First-principles data

compound  symmetry  case  functional  remark  result
rutile TiO2 with 1 Hf for Ti in 8 formula units  -  (110) film at +2% biaxial strain, space group C2/m, the ideal rutile cell's axes a ≤ b  PBEsol on r2SCAN+rVV10 geometries  this method missed its lab check; for one orientation of the dopants; its symmetry isn't settled  optical permittivity along a 6.49; optical permittivity along b 6.49; optical permittivity along c 7.82
RhSi  Pnma  free-standing 0.32 nm thick (001) film, 4 atomic layers, both faces Si-terminated and cut 0.93 Å above the next Rh layer, 300 K, current along [100]  PBEsol + non-self-consistent spin-orbit coupling on rescaled r2SCAN geometries  not checked against measurements; the relaxation wasn't fully converged; functionals differ widely on its moments  ballistic conductance per width 4.77 G₀/nm; ballistic conductance per cross-sectional area 1.16 ×10¹⁵ S/m²; ratio to the bulk's ballistic conductance per area 9.85; ratio to the bulk's conductivity (at the same constant relaxation time) 13.9